Computed values

With DFT-PBEsol, we obtain for PtSi4(101) surface in No. 125 (3.6 Å film) (remark: doubtful) a N(E) within ~0.2 eV of EF of 0.271 states/eV per atom.

Calculations on the (001) surface of β-tin Si in I41/amd (10.6 Å film) with DFT-PBEsol (remark: doubtful) yield a N(E) within ~0.2 eV of EF of 0.339 states/eV per atom.

Calculations on NiRu3(110) surface in No. 36 (9.0 Å film) with DFT-r2SCAN yield a N(E) within ~0.2 eV of EF of 1.391 states/eV per atom.

Calculations on PdCo3(110) surface in No. 47 (4.1 Å film) with DFT-PBE yield a N(E) within ~0.2 eV of EF of 1.055 states/eV per atom, an electron spin polarization in an energy window around EF of -72.80 % and a maximum site-projected spin moment of 1.864 Bohr magnetons.

With DFT-PBE, we obtain for WZrN2 in No. 187 a N(E) within ~0.2 eV of EF of 0.395 states/eV per atom and an average Fermi velocity of 6.113 10⁵ m/s.

With DFT-PBE, we obtain for PdAuSn8 in C222 (remark: doubtful) a N(E) within ~0.2 eV of EF of 0.440 states/eV per atom.

Calculations on L12 Au3Pt(111) surface (7.0 Å film) with DFT-PBEsol (remark: doubtful: the k-mesh, or the interpolation on it, may be too coarse) yield a N(E) within ~0.2 eV of EF of 0.417 states/eV per atom.

Calculations on Pd(111) surface in No. 225 (11.2 Å film) with DFT-PBEsol yield a N(E) within ~0.2 eV of EF of 2.216 states/eV per atom.

Calculations on Fe2P-type Pt2Ge(10-10) surface (11.9 Å film) with PW91 yield a N(E) within ~0.2 eV of EF of 0.322 states/eV per atom.

With DFT-PBE, we obtain for TiTaSi4 in F222 a N(E) within ~0.2 eV of EF of 0.262 states/eV per atom.

Calculations on the (010) surface of TaNbCS in Imm2 (4.7 Å film) with DFT-PBEsol yield a N(E) within ~0.2 eV of EF of 0.730 states/eV per atom.

Calculations on MoW2Nb2 in No. 12 with AM05 yield a N(E) within ~0.2 eV of EF of 0.507 states/eV per atom.

Calculations on a (100) film of IrO2 (about 11 Å thick) with DFT-PBE yield a N(E) within ~0.2 eV of EF of 0.793 states/eV per atom.

With DFT-PBE, we obtain for the (001) surface of AgFeAs in P4/nmm (18.3 Å film) (remark: doubtful) a N(E) within ~0.2 eV of EF of 0.483 states/eV per atom.

Calculations on a 2D sheet of VS2 in No. 164 (2 layers) with DFT-r2SCAN yield a N(E) within ~0.2 eV of EF of 0.680 states/eV per atom.

With DFT-PBE, we obtain for InNi2La2(100) surface in No. 127 (3.8 Å film) (remark: doubtful) a N(E) within ~0.2 eV of EF of 0.739 states/eV per atom.

With DFT-PBE, we obtain for L10 GaTi a N(E) within ~0.2 eV of EF of 0.696 states/eV per atom and an average Fermi velocity of 4.235 10⁵ m/s.

With DFT-r2SCAN, we obtain for CuCoTi2(010) surface in No. 11 (9.0 Å film) a N(E) within ~0.2 eV of EF of 0.898 states/eV per atom.

Calculations on the (11-20) surface of WC-type NbN in P-6m2 (4.4 Å film) with DFT (LDA) yield a N(E) within ~0.2 eV of EF of 0.866 states/eV per atom.

Calculations on a (100) film of Mn2Fe3 (about 10 Å thick ({211} on the underlying cubic axes), with Cr for the outermost Mn) with DFT (LDA) (remark: doubtful) yield a N(E) within ~0.2 eV of EF of 1.575 states/eV per atom.

Calculations on a (100) film of Li2AgCd (about 11 Å thick ({110} on the underlying cubic axes), with Au for the outermost Ag) with DFT (LDA) (remark: doubtful) yield a N(E) within ~0.2 eV of EF of 0.384 states/eV per atom.

Calculations on CoPtO2(11-20) surface in No. 166 (8.4 Å film) with PBE+U yield a N(E) within ~0.2 eV of EF of 0.347 states/eV per atom.

With DFT (LDA), we obtain for ZnMn(110) surface in No. 221 (8.3 Å film) a N(E) within ~0.2 eV of EF of 1.019 states/eV per atom, an electron spin polarization in an energy window around EF of -60.13 % and a maximum site-projected spin moment of 3.078 Bohr magnetons.

With DFT-PBE, we obtain for CoAu in P4/mmm a N(E) within ~0.2 eV of EF of 1.180 states/eV per atom, an average Fermi velocity of 3.007 10⁵ m/s, an electron spin polarization in an energy window around EF of -72.63 % and a maximum site-projected spin moment of 1.810 Bohr magnetons.